Computed values

Formula	Symmetry	Theory	Result
orthorhombic AlGa2P2As	Imm2, no. 44	DFT (PBEsol)	bulk modulus K 80 GPa
1T-TiSe2	P-3m1, no. 164	DFT-LDA	near-Fermi-level density of states (DOS, window half-width ≈ 0.2 eV) 0.330 states/eV per atom